First-principles data

At the PBE level, tausonite (O3SrTi) (+0.5% biaxial strain in the (001) plane) shows a crystallographic density Dx of 4.943 g/cm^3, a mean nearest-neighbour (NN) spacing of 2.136 Å, a minimum first-shell distance around Sr of 2.790 Å, a longest Sr bond length in the first coordination shell of 2.801 Å and a lattice strain Δd/d0 of the (001) planes of -0.308 %. Measurements on unstrained O3SrTi (perovskite, Pm-3m) find a density of 5.12 g/cm³ (from unit-cell volume).
According to PBEsol, C3NZr4 [#221] has a crystallographic density Dx of 6.918 g/cm^3, a mean nearest-neighbour (NN) spacing of 2.318 Å, an a-axis length of 4.635 Å and an average nearest-neighbor distance at the 6-coordinate Zr site of 2.318 Å.
According to r2SCAN, TiWO5 [I4mm] has a crystallographic density Dx of 4.244 g/cm^3, a mean nearest-neighbour (NN) spacing of 1.849 Å, an a-axis length of 5.145 Å, a lattice parameter c of 9.217 Å and an average nearest-neighbor distance at the 5-coordinate Ti site of 1.887 Å.
According to r2SCAN, Ca3In [#225] has a crystallographic density Dx of 2.993 g/cm^3, a mean nearest-neighbour (NN) spacing of 3.486 Å, an a-axis length of 8.050 Å and an average nearest-neighbor distance at the 8-coordinate In site of 3.486 Å. Experimentally, Ca3In (Fm-3m) has a = 7.86 Å (Fe3Al type (D0_3)).
At the PBE level, ordered Sc0.25Al0.75N [#156] shows a crystallographic density Dx of 3.259 g/cm^3, a mean nearest-neighbour (NN) spacing of 1.927 Å, an a-axis length of 3.217 Å, a lattice parameter c of 10.34 Å and an average nearest-neighbor distance at the 4-coordinate Sc site of 2.053 Å.
According to PBE+D3(BJ), CdO2Sn [#11] (at 12 GPa) has a crystallographic density Dx of 8.320 g/cm^3, a mean nearest-neighbour (NN) spacing of 2.129 Å, a minimum first-shell distance around Cd of 2.161 Å, a longest Cd bond length in the first coordination shell of 2.747 Å and a volumetric change of -23.63 %.
According to LDA, HgZnF4 [Cmmm] has a crystallographic density Dx of 7.014 g/cm^3, a mean nearest-neighbour (NN) spacing of 2.035 Å, an a-axis length of 6.993 Å, a lattice parameter b of 7.077 Å, a lattice parameter c of 3.272 Å and an average nearest-neighbor distance at the 6-coordinate Hg site of 2.271 Å.
At the PBEsol level, ordered MgS0.25Se0.75 [#6] shows a crystallographic density Dx of 3.018 g/cm^3, a mean nearest-neighbour (NN) spacing of 2.509 Å, an a-axis length of 6.688 Å, a lattice parameter b of 4.168 Å, a lattice parameter c of 7.227 Å and a lattice angle β of the conventional cell of 90.02 deg.